Within RPBE, MeOH adsorbed on bare Ta(110) (coverage 0.81 per nm², reacted: split into CH3O (on Ta) and H (on Ta), 1 O-H bond opened) (remark: the same calculation in r2SCAN+rVV10 missed its lab check; other products may be lower) is found to have a reactive adsorption energy from the gas (negative if exothermic) of -2.54 eV.